Simulation summary

formula  space group  system  method  remark  result
germanium-I  -  complex formed by a F interstitial and a F interstitial, at the measured lattice, charge 0, C2h symmetry, local vibrational mode: the 2nd highest of 4, shared by the defect's F and F  r²SCAN  the cell may be too small  proportion of the vibrational mode's kinetic energy carried by the other atom of the defect's F pair 0.42; fraction of the mode's kinetic energy on one of the two F atoms of the defect 0.42; higher of the kinetic energy distribution (KED) fractions for the 2 germanium atoms 1.96 Å from the defect's fluorine 0.05; fraction of the mode's kinetic energy on a Ge atom 1.96 Å from the defect's F atom (smaller fraction of 2 such atoms) 0.05; angle between ⟨111⟩ and the displacement of the other of the two F atoms in the defect 3 deg
zinc-blende AlAs  F-43m  C on As's site next to Te on As's site, charge 0, Cs symmetry, local vibrational mode: the 10th highest of 13 found about its light atoms, mostly of atoms other than the defect's C, in a phonon gap  r²SCAN  further local modes may be missing  modal KE fraction (Al neighbour, 2.00 Å from defect C) 0.22; kinetic energy distribution (KED) fraction for the most strongly contributing of 3 Al atoms located 2.03 Å from the defect C 0.14; proportion of the vibrational mode's kinetic energy carried by an Al neighbour 2.03 Å away from the C of the defect (2nd greatest share of 3 such neighbours) 0.13; kinetic energy distribution (KED) fraction for the 3rd most contributing of 3 Al atoms located 2.03 Å from the defect C 0.11; kinetic energy fraction of the mode localized on an Al atom near the defect 0.08; fractional contribution of the defect's carbon atom to the kinetic energy of the mode 0.04
bixbyite In2O3  Ia-3  C on O's site next to Ti on In's site, charge +1, C1 symmetry, local vibrational mode: the 2nd highest of 2  r²SCAN  -  fractional contribution of the defect's carbon atom to the kinetic energy of the mode 0.49; modal KE fraction (O neighbour, 1.51 Å from defect C) 0.29; mode KE fraction on one Ti (1.94 Å from defect C) 0.05; displacement angle θ relative to ⟨111⟩ (defect C) 21 deg
zinc-blende indium(III) phosphide  -  complex formed by an In monovacancy and a P-on-In antisite defect, charge -1, Cs symmetry, local vibrational mode: the 3rd highest of 10 found about its light atoms  r²SCAN  further local modes may be missing  fractional contribution of the defect's phosphorus atom to the kinetic energy of the mode 0.59; squared amplitude of the mode's normalized mass-weighted eigenvector on one P atom 2.28 Å from the defect's P 0.14; mode KE fraction on P at 2.29 Å from the defect P (maximum over 2 such atoms) 0.11; kinetic energy distribution (KED) fraction of the mode for P at 2.29 Å from the defect P (lower-share atom of 2) 0.07; displacement angle θ relative to ⟨110⟩ (defect P) 23 deg
ordered Hf<sub>0.5</sub>Zr<sub>0.5</sub>O<sub>2</sub>  Pc  complex formed by a Si-on-Hf substitution and a La-on-Zr substitution, polar orthorhombic phase, Hf and Zr in alternate (001) planes, charge -1, C1 symmetry, local vibrational mode: the highest of 3, mainly a stretch of O-Si  r²SCAN  -  modal KE fraction (O neighbour, 1.66 Å from defect Si) 0.58; fractional contribution of the defect's silicon atom to the kinetic energy of the mode 0.26; modal KE fraction (O neighbour, 1.68 Å from defect Si) 0.02
diamond cubic silicon  -  complex formed by a substitutional S dopant and a substitutional Pt dopant, charge -2, C1 symmetry, local vibrational mode: the 2nd highest of 2, mostly of atoms other than the defect's S  r²SCAN  less sure, as it changed much in a smaller cell  mode KE fraction on one Si (2.11 Å from defect S) 0.27; mode KE fraction on one Si (2.10 Å from defect S) 0.18; fraction of the mode's kinetic energy on a nearby Si atom (larger contribution of 2 such atoms) 0.15; fractional contribution of the defect's sulfur atom to the kinetic energy of the mode 0.09; fractional contribution of a nearby silicon atom to the kinetic energy of the mode (lesser of 2 such contributions) 0.07
zinc-blende gallium(III) phosphide  F-43m  complex formed by an O-on-P substitution and a Mg-on-Ga substitution, charge 0, C3v symmetry, local vibrational mode: the 2nd highest of 2, 2-fold degenerate, in a phonon gap  r²SCAN  the cell may be too small  fractional contribution of the defect's oxygen atom to the kinetic energy of the mode 0.59; fractional contribution of the defect's magnesium atom to the kinetic energy of the mode 0.02
wurtzite zinc(II) oxide  -  complex formed by a Cu-on-Zn substitution and an Al-on-Zn substitution, charge +1, Cs symmetry, local vibrational mode: the 3rd highest of 7, mainly a stretch of O-Al  r²SCAN  -  fractional contribution of the defect's aluminum atom to the kinetic energy of the mode 0.38; modal KE fraction (O neighbour, 1.80 Å from defect Al) 0.33; fractional contribution to the mode's kinetic energy from the larger contributor of 2 oxygen atoms 1.79 Å from the defect's aluminum 0.13; kinetic energy distribution (KED) fraction for the more weakly contributing of 2 O atoms located 1.79 Å from the defect Al 0.09; tilt of the defect Al atom's oscillation direction away from the c-axis 89 deg